[DFT-LDA] PbSi₄C₄Sn (No. 156), +2.4% biaxial strain in the (0001) plane: density of states within about 0.2 eV of the Fermi level = 0.183 states/eV per atom, energy relative to the unstrained cell = 18.36 meV/atom, mean in-plane stress, positive in tension = 8.184 GPa
[DFT (PBEsol)] CoHfSiGe (No. 6): density of states within about 0.2 eV of the Fermi level = 0.515 states/eV per atom
[DFT (PBE)] tantalum disulfide (TaS₂), free-standing 2D crystal: density of states within about 0.2 eV of the Fermi level = 0.513 states/eV per atom
[optB88-vdW] layered perovskite Sr2MoO4 (I4/mmm): density of states within about 0.2 eV of the Fermi level = 0.372 states/eV per atom